First-principles data

SevenNet-l3i5+D3(BJ) (machine-learned potential) gives Na2CO3 [P6_3/mmc, no. 194] an E_form of -1.79 eV/atom. As measured, Na2CO3 (C2/m) has a formation enthalpy of -1131 kJ/mol, or -1.954 eV/atom (298 K).

DFT-PBEsol gives Cs5CuSb2 [R-3m] a Debye temperature from elastic constants of 98.84 K.

r2SCAN+rVV10 predicts that a neutral v_La center in La2ZnVO6 [R-3, no. 148] (cell size N_atoms = 30) has a theoretical largest gap near E_F of 1.984 eV and a theoretical occupied-unoccupied gap of 1.984 eV.

DFT-HSE06 gives CaMg2Y3 [P4/mmm, no. 123] a theoretical bandgap of 0.00 eV.